{"formula": "orthorhombic BaO₆Pb₄Sr", "sg": "#38", "xc": "HSE", "calculated lowest direct band-gap energy E_dir [eV]": 2.266, "reciprocal of the direction-averaged inverse hole effective mass [m₀]": 0.483}